Formula, Space group, System, Functional, Remark, Result
CaPdNi3B, P6/mmm, -, r2SCAN meta-GGA, -, lattice parameter a 5.069 Å; c-axis length 7.041 Å
NaCl-type NpTe, -, "(110) surface, d_slab = 10.8 Å", r2SCAN meta-GGA, doubtful: it includes the strain energy of another functional's geometry, E_surf 0.38 J/m²
cubic antiperovskite Fe3ZnC, -, "neutral Zn vacancy (V_Zn), supercell size: 35 atoms", r2SCAN meta-GGA, doubtful, net magnetic moment of the simulation cell (spin only) 49.57 μ_B
Hf2ZrSe4Te2, Cm, "sheet, 1 layer", rev-vdW-DF2, -, N(E) within ~0.2 eV of EF 0.208 states/eV per atom